Computed values

Q: What does DFT-PBEsol give for rhombohedral Hf2 N2 Ti1 [No. 166] (applied [0001]–[1$\bar{1}$00] shear of +2.25%)?
A: The calculated energy gap is 0.00 eV.

Task: estimate the PET-OMat-S (machine-learned potential) result for orthorhombic Au1 Ni5 Pd2 [No. 65].
Answer: transverse acoustic velocity v$_{T}$ in polycrystalline form 2.382 km/s and elastic-constant Debye temperature T$_{D}$ 339.3 K

Q: What does DFT (r2SCAN) give for tetragonal Ca1 Cl3 Cs1 [No. 127] (remark: doubtful; without LO-TO splitting)?
A: The highest optical phonon frequency at Γ is 266 cm^-1.

Task: estimate the DFT (LDA) result for monoclinic Hg2 Mg1 S5 Se1 Zn3 [No. 8].
Answer: m$_{h}$* (harmonic average over directions) 0.223 m₀

Task: estimate the r2SCAN0 result for rhombohedral Al7 As1 P2 Sb4 [No. 160] (lattice parameters set to Ga$_{7}$P$_{2}$AsSb$_{4}$ values).
Answer: calculated lowest direct band-gap energy E$_{dir}$ 1.968 eV

Task: estimate the DFT (r2SCAN) result for WInO4 [Cmmm].
Answer: lowest Γ-point phonon frequency excluding acoustic modes (imaginary reported as negative) 95.62 cm^-1

Task: estimate the SevenNet-l3i5 (machine-learned potential) result for AgLuZn [P-62m] (remark: doubtful: it relaxed to a cell whose proportions differ from the given one's by over 8%).
Answer: volume 20.1 Å3/atom

Task: estimate the hybrid DFT (HSE06) result for rhombohedral Cd1 Ga4 P4 Se1 [No. 160].
Answer: calculated energy gap 2.17 eV

Task: estimate the hybrid DFT (HSE06) result for rhombohedral Al2 C1 N1 O1 Sc1 [No. 166] (uniaxially strained by -3% along [11$\bar{2}$0]).
Answer: calculated lowest direct band-gap energy E$_{dir}$ 1.405 eV, ΔE vs. the undeformed cell 11.39 meV atom⁻¹ and longitudinal stress in uniaxial tension (+) or compression (−) -11.12 GPa

Q: What does DFT (r2SCAN) give for tetragonal Ag1 La1 Sr1 Y1 [No. 99] (remark: doubtful)?
A: The phonon-limited basal-plane resistivity at 300 K is 143.6 μΩ cm, the e-ph resistivity at 300 K (I ∥ c) is 257.2 μΩ cm, the electron-phonon interaction constant lambda is 0.998 and the mean free path of electrons at 300 K is 1.443 nm.

Task: estimate the DFT-PBEsol result for tetragonal S2 Te1 Zn3 [No. 119].
Answer: m$_{e}$* 0.13 m₀

Task: estimate the DFT (r2SCAN) result for orthorhombic ordered Mo$_{0.25}$W$_{0.75}$ [No. 71] (-2% equibiaxial strain in (010)).
Answer: DOS within ~0.2 eV of E$_{F}$ 0.442 states/eV per atom, mean Fermi speed 7.774 10⁵ m/s, ΔE vs. the undeformed cell 23.48 meV atom⁻¹ and average in-plane stress (σ$_{xx}$ + σ$_{yy}$)/2 (tensile > 0) -12.18 GPa

Q: What does DFT (r2SCAN) give for tetragonal Pd1 Ta2 [No. 140] (lattice parameters set to Ta$_{2}$Ni values)?
A: The DOS within ~0.2 eV of E$_{F}$ is 0.851 states/eV per atom, the Drude plasma energy ħω_p averaged over directions is 4.060 eV, the in-plane Drude plasma frequency is 3.617 eV, the intraband plasma frequency ω$_{p}$ (E ∥ c) is 4.825 eV, the product of resistivity and electron mean free path, averaged over directions is 10.75 10⁻¹⁶ Ω m² and the in-plane ρλ product is 12.29 10⁻¹⁶ Ω m².

Task: estimate the PET-MAD-S 1.6 (machine-learned potential) result for tetragonal Hf1 Mo4 Ta1 W2 [No. 123].
Answer: ΔH$_{f}$ -0.11 eV atom⁻¹

Task: estimate the revTPSS result for L10 VIr (+0.5% equibiaxial strain in (100)).
Answer: DOS within ~0.2 eV of E$_{F}$ 1.071 states/eV per atom, mean Fermi speed 4.534 10⁵ m/s, ΔE vs. the undeformed cell 1.145 meV atom⁻¹ and average in-plane stress (σ$_{xx}$ + σ$_{yy}$)/2 (tensile > 0) 3.025 GPa

Q: What does vdW-DF give for rhombohedral Cd3 Hg1 S3 Te1 [No. 160]?
A: The volume is 29.5 Å3/atom.